We ran PBEsol on VNbTa2Si2 (space group No. 38) (pressurized to 6 GPa) and found that its electronic DOS in a window of about ±0.2 eV centered on the Fermi energy is 0.519 states/eV per atom.
When Pb3Sn (space group P-4m2) is calculated with PBEsol, the electronic DOS in a window of about ±0.2 eV centered on the Fermi energy is 0.245 states/eV per atom.